Calculated properties

1. Zr₂Nb₂VN₅ (P3m1): r²SCAN ab-plane electron-phonon resistivity at 300 K 30.04 μΩ cm, c-axis electron-phonon resistivity at 300 K 203.6 μΩ cm, dimensionless electron–phonon coupling λel-ph 0.393, conduction-electron mean free path at 300 K 5.934 nm
2. GaBP₂ (P4̄m2): rSCAN formation energy -0.27 eV/atom